First-principles data

| Formula | Space group | System | Theory | Result |
|---|---|---|---|---|
| (110) ZnHfN2 surface | I-42d, No. 122 | thickness t = 9.9 Å | HSE06 | mean distance to the nearest neighbour 2.010 Å; distance between the film's outermost nuclei 8.492 Å; shortest distance between two atoms 1.926 Å |
| PdNi3GeSi | P3m1 | (11-20) surface, 4.0 Å film | r²SCAN | mean distance to the nearest neighbour 2.356 Å; distance between the film's outermost nuclei 2.344 Å; shortest distance between two atoms 2.277 Å |
| Rh3Sn4 | - | (100) film, about 12 Å thick, with Co for the outermost Rh | GGA-PBEsol | mean distance to the nearest neighbour 2.565 Å; height between the outermost atoms 10.69 Å; distance from a replaced site to the nearest atom of the rest of the film 2.479 Å |
| (101) La2PdGa10 surface | I4/mmm, No. 139 | thickness t = 4.3 Å | r²SCAN | mean distance to the nearest neighbour 2.620 Å; distance between the film's outermost nuclei 3.475 Å; shortest distance between two atoms 2.476 Å |
| (110) TiNbC2 surface | P4/mmm, No. 123 | thickness t = 6.6 Å | r²SCAN | mean distance to the nearest neighbour 2.148 Å; distance between the film's outermost nuclei 4.521 Å; shortest distance between two atoms 2.083 Å |
| (0001) MgGa2 surface | P63/mmc, No. 194 | thickness t = 13.6 Å | r²SCAN | mean distance to the nearest neighbour 2.712 Å; distance between the film's outermost nuclei 13.67 Å; shortest distance between two atoms 2.573 Å |
| (110) RhCu8 surface | I4/mmm, No. 139 | thickness t = 5.4 Å | r²SCAN | mean distance to the nearest neighbour 2.495 Å; distance between the film's outermost nuclei 3.537 Å; shortest distance between two atoms 2.475 Å |
| Sb3Se4 | R-3m, No. 166 | isolated sheet, 2-layer-thick film | r2SCAN+D3(BJ) | mean distance to the nearest neighbour 2.830 Å; height between the outermost atoms 22.57 Å; mean spacing of the layers 12.71 Å |
| (010) ordered W0.5Mo0.5Ge2 surface | Cmmm, No. 65 | thickness t = 4.1 Å | r²SCAN | mean distance to the nearest neighbour 2.612 Å; distance between the film's outermost nuclei 2.587 Å; shortest distance between two atoms 2.572 Å |
| (110) Ti3NSe surface | Cmcm, No. 63 | thickness t = 6.1 Å | r²SCAN | mean distance to the nearest neighbour 2.112 Å; distance between the film's outermost nuclei 5.399 Å; shortest distance between two atoms 1.966 Å |
| (11-20) Nd2CN2O2 surface | P-3m1, No. 164 | thickness t = 3.8 Å | GGA-PBEsol | mean distance to the nearest neighbour 1.762 Å; distance between the film's outermost nuclei 1.949 Å; shortest distance between two atoms 1.234 Å |
| (100) RuZn3 surface | I4/mmm, No. 139 | thickness t = 5.6 Å | r²SCAN | mean distance to the nearest neighbour 2.574 Å; distance between the film's outermost nuclei 4.415 Å; shortest distance between two atoms 2.527 Å |
| MoReS3Se | Cm, No. 8 | isolated sheet, 2-layer-thick film | r2SCAN+D3(BJ) | mean distance to the nearest neighbour 2.400 Å; height between the outermost atoms 9.648 Å; mean spacing of the layers 6.272 Å |
| (001) MnAu2Sn6 surface | Immm, No. 71 | thickness t = 7.1 Å | GGA-PBEsol | mean distance to the nearest neighbour 2.773 Å; distance between the film's outermost nuclei 4.662 Å; shortest distance between two atoms 2.717 Å |
| (11-20) ordered Mg0.25Zn0.75Se0.75Te0.25 surface | R3m, No. 160 | thickness t = 8.2 Å | HSE06 | mean distance to the nearest neighbour 2.457 Å; distance between the film's outermost nuclei 7.086 Å; shortest distance between two atoms 2.396 Å |
| (111) Ti6In2N surface | Fm-3m, No. 225 | thickness t = 19.1 Å | r²SCAN | mean distance to the nearest neighbour 2.283 Å; distance between the film's outermost nuclei 17.50 Å; shortest distance between two atoms 2.044 Å |
| TiNbMnRu | - | (110) film, about 9 Å thick, with Re for the outermost Mn | GGA-PBEsol | mean distance to the nearest neighbour 2.589 Å; height between the outermost atoms 6.564 Å; distance from a replaced site to the nearest atom of the rest of the film 2.571 Å |
| HfTiAuN | Cmcm | (001) surface, 8.6 Å film | r²SCAN | mean distance to the nearest neighbour 2.280 Å; distance between the film's outermost nuclei 6.706 Å; shortest distance between two atoms 2.060 Å |
| (001) Hf2CuSi4 surface | Cmcm, No. 63 | thickness t = 3.6 Å | GGA-PBEsol | mean distance to the nearest neighbour 2.416 Å; distance between the film's outermost nuclei 2.650 Å; shortest distance between two atoms 2.219 Å |
| (010) YAsSe surface | Pnma, No. 62 | thickness t = 9.6 Å | GGA-PBEsol | mean distance to the nearest neighbour 2.760 Å; distance between the film's outermost nuclei 7.981 Å; shortest distance between two atoms 2.632 Å |
| Cu3Sn | - | thin film exposing the (001) face, ca. 10 Å thick, outermost tin exchanged for titanium | GGA-PBEsol | mean distance to the nearest neighbour 2.521 Å; height between the outermost atoms 7.582 Å; distance from a replaced site to the nearest atom of the rest of the film 2.548 Å |
| (110) VNi2Al3 surface | P4/mmm, No. 123 | thickness t = 3.9 Å | r²SCAN | mean distance to the nearest neighbour 2.429 Å; distance between the film's outermost nuclei 2.204 Å; shortest distance between two atoms 2.419 Å |
| Sc3RhGaAl2Sn2 | Amm2 | (010) surface, 12.0 Å film | r²SCAN | mean distance to the nearest neighbour 2.677 Å; distance between the film's outermost nuclei 10.37 Å; shortest distance between two atoms 2.531 Å |
| (100) LaRhNiSnSb surface | P4/nmm, No. 129 | thickness t = 4.4 Å | r²SCAN | mean distance to the nearest neighbour 2.600 Å; distance between the film's outermost nuclei 3.075 Å; shortest distance between two atoms 2.545 Å |